Calculated properties

Crystal; Space group; Case; Functional; Result; experimental value
niobium tungsten molybdenum sulfide (NbWMo₂S₈); Pmm2, #25; uniaxial ε_[100] = +2.4%, ε_⊥ = 0; rev-vdW-DF2; "mean distance to the closest neighbouring atom 2.422 Å; shortest center-to-vertex distance in the Nb coordination polyhedron 2.455 Å; longest Nb–X distance (X = first-shell neighbor) 2.456 Å"; -
manganese antimonide (MnSb); P6₃/mmc, #194; at 7.5 GPa; LDA; "lattice parameter a 3.831 Å; cell length c 5.195 Å; mass per unit volume 8.885 g/cc; mean distance to the closest neighbouring atom 2.565 Å; Mn-site bond length averaged over the 8 nearest neighbours 2.573 Å"; MnSb (hexagonal, P63/mmc) at ambient pressure: density 6.9 g/cm³ (298 K)
Sc2InGaSe6; P-6m2; -; PBEsol; average volume per atom 25.2 Å³ per atom; -
yttrium indium aluminum nitride (Y₃In₄AlN₈); C222, #21; +3% [100] uniaxial strain; HSE06@PBE; calculated energy gap 1.83 eV; -